Hf3FeAl3Ge2 (P-62m)
functional: DFT (r2SCAN)
maximum spin moment within an atomic sphere: 0.89 Bohr magnetons

Mg$_{2}$ScCr$_{3}$Se$_{8}$ (No. 166)
functional: DFT (r2SCAN)
maximum spin moment within an atomic sphere: 2.95 Bohr magnetons

SrNpO$_{3}$ (No. 74)
functional: r2SCAN+U
maximum spin moment within an atomic sphere: 2.60 Bohr magnetons
mean spin splitting ⟨ΔE$_{s}$⟩ of the filled bands (topmost 1 eV): 0.015 eV
avg. spin splitting (CBM to CBM + 1 eV): 0.021 eV
stabilization energy of the best altermagnetic state over the best competing magnetic state: 0.6 meV per magnetic atom

SnGeVO$_{6}$ (No. 102)
functional: r2SCAN+U
maximum spin moment within an atomic sphere: 0.82 Bohr magnetons
mean spin splitting ⟨ΔE$_{s}$⟩ of the filled bands (topmost 1 eV): 0.024 eV
avg. spin splitting (CBM to CBM + 1 eV): 0.066 eV
stabilization energy of the best altermagnetic state over the best competing magnetic state: 2.2 meV per magnetic atom

ZnNpF$_{6}$·3H$_{2}$O (No. 15)
functional: r2SCAN+U
maximum spin moment within an atomic sphere: 2.62 Bohr magnetons

Ti$_{3}$NiPt$_{2}$ (No. 65)
functional: DFT (r2SCAN)
maximum spin moment within an atomic sphere: 0.57 Bohr magnetons

Y$_{4}$Mo$_{4}$O$_{11}$ (No. 55)
functional: r2SCAN+U
maximum spin moment within an atomic sphere: 1.46 Bohr magnetons
mean spin splitting ⟨ΔE$_{s}$⟩ of the filled bands (topmost 1 eV): 0.003 eV
avg. spin splitting (CBM to CBM + 1 eV): 0.003 eV
stabilization energy of the best altermagnetic state over the best competing magnetic state: 0.0 meV per magnetic atom

K$_{4}$AcNp$_{3}$O$_{12}$ (No. 12)
functional: r2SCAN+U
maximum spin moment within an atomic sphere: 1.66 Bohr magnetons

V$_{2}$Pd$_{9}$Pt (No. 123)
functional: DFT (r2SCAN)
maximum spin moment within an atomic sphere: 1.63 Bohr magnetons

MnPd2Au5 (Pbam)
functional: DFT (r2SCAN)
maximum spin moment within an atomic sphere: 4.32 Bohr magnetons
mean spin splitting ⟨ΔE$_{s}$⟩ of the filled bands (topmost 1 eV): 0.030 eV
avg. spin splitting (CBM to CBM + 1 eV): 0.077 eV
maximum spin polarisation of the current: 6 %
stabilization energy of the best altermagnetic state over the best competing magnetic state: 3.9 meV per magnetic atom

Na$_{3}$Ce$_{2}$TiS$_{6}$ (No. 12)
functional: DFT (r2SCAN)
maximum spin moment within an atomic sphere: 0.97 Bohr magnetons

dilithium manganese silicate (No. 7)
functional: r2SCAN+U
maximum spin moment within an atomic sphere: 4.06 Bohr magnetons
stabilization energy of the best altermagnetic state over the best competing magnetic state: -3.2 meV per magnetic atom

BaCoTeO$_{6}$ (No. 5)
functional: r2SCAN+U
maximum spin moment within an atomic sphere: 0.96 Bohr magnetons

Fe$_{2}$TiSb (No. 225)
functional: DFT (r2SCAN)
maximum spin moment within an atomic sphere: 1.72 Bohr magnetons

Sr$_{8}$GeBi$_{5}$ (No. 82)
functional: r2SCAN+rVV10
maximum spin moment within an atomic sphere: 0.82 Bohr magnetons

Mo2FeB2 (Immm)
functional: DFT (r2SCAN)
maximum spin moment within an atomic sphere: 1.82 Bohr magnetons

WMn$_{4}$Al$_{3}$ (No. 123)
functional: DFT (r2SCAN)
maximum spin moment within an atomic sphere: 3.14 Bohr magnetons

MnGa2AlS6 (C2/c)
functional: DFT (r2SCAN)
maximum spin moment within an atomic sphere: 3.67 Bohr magnetons

TiCo$_{4}$Al$_{3}$ (No. 139)
functional: DFT (r2SCAN)
maximum spin moment within an atomic sphere: 0.85 Bohr magnetons

Co3MnTe4 (P-43m)
functional: DFT (r2SCAN)
maximum spin moment within an atomic sphere: 3.93 Bohr magnetons

Bi$_{2}$MnF$_{8}$ (No. 12)
functional: r2SCAN+U
maximum spin moment within an atomic sphere: 4.35 Bohr magnetons

MnCu$_{7}$ (No. 225)
functional: DFT (r2SCAN)
maximum spin moment within an atomic sphere: 3.89 Bohr magnetons

V$_{2}$Co$_{3}$Pt (No. 65)
functional: DFT (r2SCAN)
maximum spin moment within an atomic sphere: 1.54 Bohr magnetons

K2SrCu(NO2)6 (Fmmm)
functional: r2SCAN+U
maximum spin moment within an atomic sphere: 0.57 Bohr magnetons